Simulation summary

Within r2SCAN+rVV10, tBuNH2 adsorbed on bare α-Al2O3(0001) (0.73 intact molecules per nm²) is found to have a shortest bond from adsorbate N to surface Al of 1.97 Å and a largest change in C-N bond length on adsorption of 0.034 Å.